Computed values

Rh₂NiAl₃ (P4/mmm); GGA-PBEsol; enthalpy of formation: -0.94 eV/atom
LaAgSeS (P3m1); SevenNet-0 (machine-learned potential); lowest optical phonon frequency at Γ (imaginary shown as negative): 17.08 cm^-1
K₃SbS₂Se₂ (Fmm2); PET-OMAD-S+D3(BJ) (machine-learned potential); θD from the mean sound velocity: 147.5 K
L10 VIr (P4/mmm); PET-OMat-S (machine-learned potential) (remark: without LO-TO splitting); ω_max(Γ): 227 cm^-1
Mg₂In₃AlO₈ (R3̄m); PET-OMAD-S (machine-learned potential); atomic volume: 12.0 Å3/atom
In₄P₃Sb (I4̄2m); r²SCAN; enthalpy of formation: -0.31 eV/atom
TaAu₃ (Pmmn); GGA-PBEsol (remark: without LO-TO splitting); ω_max(Γ): 171 cm^-1
In₂GaBi₃ (I4̄m2); PET-OMat-S (machine-learned potential); enthalpy of formation: 0.04 eV/atom
NbNi4Ga (C2/m), +2% biaxial strain in the (010) plane, other dimensions held; SevenNet-0 (machine-learned potential) (remark: without LO-TO splitting); ω_max(Γ): 227 cm^-1
cubic BaF2 (Fm-3m), -2% biaxial strain in the (001) plane; GGA-PBEsol; lowest optical phonon frequency at Γ (imaginary shown as negative): 191.3 cm^-1; κl,avg (300 K): 8.753 W/m·K; κph(300 K) perpendicular to the c axis: 8.609 W/m·K; c-axis lattice thermal conductivity at room temperature: 9.040 W/m·K; orientation-averaged phonon thermal conductivity at room temperature for isotopically pure material: 8.780 W/m·K [observed: unstrained BaF2 (Fm-3m): thermal conductivity 11 W/(m K) (single crystal, 300 K); unstrained BaF2 (fluorite, Fm-3m): thermal conductivity 0.12 W/(cm K) (single crystal, 273 K), thermal conductivity 11.72 W/(m K) (single crystal, 286 K)]
Ta3Ga (P4/mmm); r²SCAN; lowest optical phonon frequency at Γ (imaginary shown as negative): 116.0 cm^-1
LuAuF₆ (R3̄); GGA-PBEsol (remark: without LO-TO splitting); ω_max(Γ): 557 cm^-1
W2TiMoTe8 (P-6m2), -1.5% uniaxial strain along [11-20]; r²SCAN+rVV10; atomic volume: 26.0 Å3/atom
La₂Co₄Sb₃As (Amm2); GGA-PBEsol; E_mix (ref. LaCo₂As₂ and LaCo₂Sb₂, both I4/mmm): 2.368 meV atom⁻¹; Hill-averaged Poisson ratio: 0.289; polycrystalline P-wave velocity: 4.684 km/s; isotropic aggregate VS: 2.553 km/s; θD from the mean sound velocity: 317.9 K
CaGe₃S₄ (Pm), (010)-plane biaxial strain: -1.2%; BEEF-vdW; strain energy per atom: 1.588 meV atom⁻¹; mean in-plane stress σ∥ (positive = tensile): -0.812 GPa
Zr4N2TeSe (P-6m2); MACE-MPA-0 (machine-learned potential); enthalpy of formation: -1.34 eV/atom
HfZrSe2Te2 (P3m1); optB88-vdW; bulk modulus B0: 31 GPa
BaMgAl₃ (I4̄m2), uniaxial strain ∥ [100]: +2%; HSE (remark: without LO-TO splitting); ω_max(Γ): 317 cm^-1
In2Ga3P3Te3 (Pmm2); GGA-PBEsol; atomic volume: 26.2 Å3/atom
Be₃SnS₂Te₂ (P3m1), P = 6 GPa; r²SCAN; electronic density of states near the Fermi level (within about 0.2 eV): 0.197 states/eV per atom
FeRh2Pb (I4/mmm); HSE; theoretical bandgap energy: 0.00 eV
perovskite YRuO₃; MACE-MPA-0 (machine-learned potential); bulk modulus B0: 191 GPa
ZrIrLiAl (F-43m); mBEEF; atomic volume: 15.3 Å3/atom
MnFePt₂Ni₈ (C2/m); PET-OMat-S (machine-learned potential); GH: 90.88 GPa; isotropic Young's modulus in the Voigt–Reuss–Hill (VRH) scheme: 224.0 GPa; largest normal-mode wavenumber at the simulation cell's Brillouin-zone center: 273.7 cm^-1; E_mix (ref. MnPtNi₄ and FePtNi₄, both Cmmm): 0.199 meV atom⁻¹; Hill-averaged Poisson ratio: 0.232; polycrystalline P-wave velocity: 4.812 km/s